Simulation summary

We ran HSE06 on r2SCAN geometries on an O atom (bonded to 2 In and 2 Zn; 2.67 Å from the defect) at an O vacancy holding two H (charge +2; as one H on metal and a hydroxyl; the missing O was bonded to 2 In, 1 Ga and 1 Zn; nearest metals Ga at 1.7 Å, Zn at 2.0 Å, In at 2.6 Å, In at 2.9 Å and Ga at 3.1 Å) in amorphous InGaZnO4 of low density (5.53 g/cm³) (remark: such values missed their lab check; a learned potential made the glass) and found that its quadrupole coupling C_Q of ¹⁷O is -1.91 MHz.